Q: What does HSE give for ordered LaIn0.5Ga0.5 in P4/mmm?
A: The near-Fermi-level density of states (DOS, window half-width ≈ 0.4 eV) is 0.418 states/eV per atom.

Q: What does HSE give for v_N (q = 0) in filled beta-Mn-type Mo3Ni2N (24-atom host supercell)?
A: The near-Fermi-level density of states (DOS, window half-width ≈ 0.4 eV) is 0.519 states/eV per atom.

Task: estimate the GGA-PBEsol result for Ti5VN3 in Cmmm.
Answer: near-Fermi-level density of states (DOS, window half-width ≈ 0.4 eV) 0.537 states/eV per atom

Q: What does LDA give for Co3Ni2Ag3 in Cmmm?
A: The near-Fermi-level density of states (DOS, window half-width ≈ 0.4 eV) is 1.270 states/eV per atom, the spin polarisation near the Fermi level is -74.06 %, the largest local magnetic moment (spin contribution) is 1.737 Bohr magnetons, the magnetocrystalline anisotropy energy E_MCA (positive favors an easy axis) is 0.002 meV/atom, the K_u is 0.026 MJ/m³ and the μ_orb of the most magnetic element is 0.121 Bohr magnetons.

Q: What does OFR2 give for Y2HfC3 in C2/m?
A: The near-Fermi-level density of states (DOS, window half-width ≈ 0.4 eV) is 0.621 states/eV per atom.

Task: estimate the HSE result for Br_O (site 1 of 3) in Sr2Cu3O5 in Cmmm (20% Br substitution).
Answer: near-Fermi-level density of states (DOS, window half-width ≈ 0.4 eV) 0.120 states/eV per atom

Task: estimate the r2SCAN+D3(BJ) result for Ta4MoSe10 in Cm.
Answer: near-Fermi-level density of states (DOS, window half-width ≈ 0.4 eV) 0.520 states/eV per atom

Task: estimate the vdW-DF3-opt2 result for Cd substituting for Ag (next to 12 Ag) in NiAg7 in Fm-3m (1 in 28).
Answer: near-Fermi-level density of states (DOS, window half-width ≈ 0.4 eV) 0.376 states/eV per atom

Task: estimate the GGA-PBEsol result for TaRh (0 0 1) in Pmma (film thickness 4.8 Å).
Answer: near-Fermi-level density of states (DOS, window half-width ≈ 0.4 eV) 1.135 states/eV per atom

Task: estimate the r2SCAN+SOC result for Te_Sb in In5NAs3Sb in R3m (site fraction 1/4).
Answer: near-Fermi-level density of states (DOS, window half-width ≈ 0.4 eV) 0.073 states/eV per atom

Task: estimate the HSE result for Se_i (q = 0) in CuMnSeTe in Cm (32-atom host supercell).
Answer: near-Fermi-level density of states (DOS, window half-width ≈ 0.4 eV) 0.294 states/eV per atom, spin polarisation near the Fermi level 2.28 %, net spin magnetic moment per cell 0.178 Bohr magnetons and largest local magnetic moment (spin contribution) 4.403 Bohr magnetons

Task: estimate the r2SCAN+D3(BJ)-ATM result for v_Au (q = 0) (4-fold site) in Sr2MgAu3Al4 in P-4m2 (30-atom host supercell).
Answer: near-Fermi-level density of states (DOS, window half-width ≈ 0.4 eV) 0.472 states/eV per atom

Q: What does r2SCAN+SOC give for Sr_Ba (9-fold site) in Ba2CaAu in P4mm (site fraction 1/16)?
A: The near-Fermi-level density of states (DOS, window half-width ≈ 0.4 eV) is 0.966 states/eV per atom.

Task: estimate the GGA-PBEsol result for Zr_Hf (q = 0) (next to 3 C and 3 N) in Hf3Zr3CN3 in Cm (30-atom host supercell).
Answer: near-Fermi-level density of states (DOS, window half-width ≈ 0.4 eV) 0.537 states/eV per atom

Task: estimate the r²SCAN result for Au_Pd in Sc4RhPd2In in R-3m (site fraction 1/8).
Answer: near-Fermi-level density of states (DOS, window half-width ≈ 0.4 eV) 0.590 states/eV per atom

Task: estimate the GGA-PBEsol result for P_C (site 3 of 3) in TaNb5C6 in P-3m1 (site fraction 1/24).
Answer: near-Fermi-level density of states (DOS, window half-width ≈ 0.4 eV) 0.334 states/eV per atom